CrB-type molybdenum monoboride, under uniaxial strain of -1.6% in the [010] direction / MVS (remark: doubtful: the k-mesh, or the interpolation on it, may be too coarse) / density of states within about 0.2 eV of the Fermi level: 0.433 states/eV per atom / mean Fermi velocity: 5.897 10⁵ m/s
MgInSnSb (space group P4mm, #99), under uniaxial strain of +1.5% in the [001] direction / DFT (PBEsol) (remark: doubtful) / density of states within about 0.2 eV of the Fermi level: 0.418 states/eV per atom / mean Fermi velocity: 9.381 10⁵ m/s